ordered ZnTe0.8S0.2 [Imm2] by strained cells' stresses (r2SCAN+rVV10) → longitudinal (P-wave) modulus fed into AMSET 92 GPa
BaSiN2 [Cmce] by strained cells' stresses (r2SCAN+rVV10) → longitudinal (P-wave) modulus fed into AMSET 164 GPa
CuLiO [I4/mmm], temperature: 300, carriers: holes, doping: 19 by DFT (r2SCAN) → longitudinal (P-wave) modulus fed into AMSET 128 GPa
Sr3IrC3N3 [P63/m] by strained cells' stresses (r2SCAN) → longitudinal (P-wave) modulus fed into AMSET 95 GPa
ordered Mg0.75Cd0.25O [Pmn21] by strained cells' stresses (r2SCAN+rVV10) → longitudinal (P-wave) modulus fed into AMSET 176 GPa
AgK5I4 [I4/mmm], temperature: 300, carriers: holes, doping: 19 by strained cells' stresses (r2SCAN+rVV10) → longitudinal (P-wave) modulus fed into AMSET 22 GPa
spinel In2CdO4 [Fd-3m] by strained cells' stresses (r2SCAN) → longitudinal (P-wave) modulus fed into AMSET 211 GPa
ordered CuTe0.5Se1.5 [Cc] by strained cells' stresses (r2SCAN) → longitudinal (P-wave) modulus fed into AMSET 68 GPa
ZrOTe [P4/nmm] by strained cells' stresses (r2SCAN+rVV10) → longitudinal (P-wave) modulus fed into AMSET 106 GPa
InSc3S6 [R3] by strained cells' stresses (r2SCAN+rVV10) → longitudinal (P-wave) modulus fed into AMSET 135 GPa
Sr2CeO4 [Pbam] by strained cells' stresses (r2SCAN) → longitudinal (P-wave) modulus fed into AMSET 170 GPa
SnS2 [Fd-3m] by strained cells' stresses (r2SCAN) → longitudinal (P-wave) modulus fed into AMSET 84 GPa
ordered ZnSnAs0.5P1.5 [C2] by strained cells' stresses (r2SCAN) → longitudinal (P-wave) modulus fed into AMSET 126 GPa
GaAuTeS [Cc], temperature: 600, carriers: electrons, doping: 19 by strained cells' stresses (r2SCAN+rVV10) → longitudinal (P-wave) modulus fed into AMSET 55 GPa
SnSc2Te4 [Pnma], temperature: 300, bands: hse06, carriers: holes, doping: 19 by strained cells' stresses (r2SCAN+rVV10) → longitudinal (P-wave) modulus fed into AMSET 73 GPa
LiSrSb [Pnma] by strained cells' stresses (r2SCAN) → longitudinal (P-wave) modulus fed into AMSET 73 GPa
Ag2GaBSe4 [I-4], temperature: 600, bands: hse06, carriers: holes, doping: 19 by strained cells' stresses (r2SCAN) → longitudinal (P-wave) modulus fed into AMSET 86 GPa
InP by strained cells' stresses (r2SCAN) → longitudinal (P-wave) modulus fed into AMSET 114 GPa
kawazulite (Bi2Te2Se), temperature: 300, bands: hse06, carriers: holes, doping: 19 by strained cells' stresses (r2SCAN+D4) → longitudinal (P-wave) modulus fed into AMSET 50 GPa
Ba2AgInO4 [P4/mmm] by strained cells' stresses (r2SCAN) → longitudinal (P-wave) modulus fed into AMSET 125 GPa
AlBi3S6 [P21/m], temperature: 600, bands: hse06, carriers: holes, doping: 19 by strained cells' stresses (r2SCAN+rVV10) → longitudinal (P-wave) modulus fed into AMSET 80 GPa
ScBiO4 [P2/c] by strained cells' stresses (r2SCAN+rVV10) → longitudinal (P-wave) modulus fed into AMSET 244 GPa
Sr3P2 [I-42d] by strained cells' stresses (r2SCAN+rVV10) → longitudinal (P-wave) modulus fed into AMSET 70 GPa
chalcopyrite AlCuS2 by strained cells' stresses (r2SCAN) → longitudinal (P-wave) modulus fed into AMSET 139 GPa
Ga5AgTe8 [P-42m] by strained cells' stresses (r2SCAN+rVV10) → longitudinal (P-wave) modulus fed into AMSET 60 GPa
WZnBa2O6 [Fm-3m] by strained cells' stresses (r2SCAN+U) → longitudinal (P-wave) modulus fed into AMSET 224 GPa
ordered Mg0.25Cd0.25Zn0.5Te [I-4], temperature: 900, bands: hse06, carriers: holes, doping: 19 by strained cells' stresses (r2SCAN) → longitudinal (P-wave) modulus fed into AMSET 68 GPa
In2Bi4S9 [P-3c1] by strained cells' stresses (r2SCAN+rVV10) → longitudinal (P-wave) modulus fed into AMSET 101 GPa
rhombohedral Al4C3 [R-3m] by strained cells' stresses (r2SCAN+rVV10) → longitudinal (P-wave) modulus fed into AMSET 338 GPa
ordered Mg0.75Zn0.25Se [P-43m] by strained cells' stresses (r2SCAN+rVV10) → longitudinal (P-wave) modulus fed into AMSET 80 GPa
Li2ZnSnS4 [Pc] by strained cells' stresses (r2SCAN+rVV10) → longitudinal (P-wave) modulus fed into AMSET 70 GPa
Ga4Y4O11 [P1] by strained cells' stresses (r2SCAN) → longitudinal (P-wave) modulus fed into AMSET 227 GPa